Simulation summary

With DD-PBE0 on HSE06 geometries, we obtain for Cd_Ga–B_Ga in wurtzite gallium nitride [P6_3mc, no. 186] (charge 0, spin 1/2, about C1 symmetry, nucleus: Cd with 4 N at 2.14 to 2.35 Å, part of the defect, 2.35 Å from the atom with the most spin) (remark: the isotropic part lacks core polarization) an isotropic hyperfine parameter a(¹¹¹Cd) of 346 MHz and a b(¹¹¹Cd) [A∥ = a + 2b] of -39.0 MHz.

With PBEsol on HSE06 geometries, we obtain for Cd on Ga's site in β-Ga2O3 [C2/m] (charge +1, spin 1, on the Ga site with 6 O at a mean 2.00 Å, about Cs symmetry, nucleus: Cd with 6 O at 2.06 to 2.20 Å, part of the defect, 2.17 Å from the atom with the most spin) (remark: the isotropic part lacks core polarization) an isotropic hyperfine parameter a(¹¹¹Cd) of 205 MHz and a b(¹¹¹Cd) [A∥ = a + 2b] of 8.90 MHz.

With HSE06, we obtain for the Cd_Si defect in 4H-silicon carbide [P6_3mc, no. 186] (4H polytype, charge +1, spin 3/2, on the hexagonal site of Si, about C3v symmetry, nucleus: Cd with 4 C at 2.17 to 2.18 Å, part of the defect, 2.17 Å from the atom with the most spin) (remark: the isotropic part lacks core polarization) an isotropic hyperfine parameter a(¹¹¹Cd) of 369 MHz and a b(¹¹¹Cd) [A∥ = a + 2b] of -0.66 MHz.